First-principles data

HSE03 predicts that ordered AlSb<sub>0.5</sub>P<sub>0.5</sub> (#8) (remark: doubtful: it includes the strain energy of another functional's geometry) has an AlP–AlSb mixing energy (F-43m endmembers as reference) of 46.48 meV/atom.